Simulation summary

Crystal, Symmetry, Case, Method, Result
calcium niobium oxide Ca5NbO6, C2/m, "ε_[100] = +1.2%, uniaxial", r2SCAN meta-GGA, "density of states within about 0.4 eV of the Fermi level 0.510 states/eV per atom; energy relative to the unstrained cell 1.117 meV/atom; uniaxial stress, positive in tension 2.282 GPa"
Hf-Au-Ag-Zn compound HfAuAgZn, Imm2, -, DFT (PBEsol), density of states within about 0.4 eV of the Fermi level 0.379 states/eV per atom
cadmium arsenide CdAs2, P-3m1, -, DFT-LDA, density of states within about 0.4 eV of the Fermi level 0.373 states/eV per atom
Y2ScRh3Ni3In3, Imm2, +0.5% isotropic strain within the (010) plane, optB88-vdW, density of states within about 0.4 eV of the Fermi level 0.670 states/eV per atom